DFT results

tetragonal Ruddlesden-Popper Hf2O7Sr3, at 2.5 GPa by PBE → relative volume change -1.753 %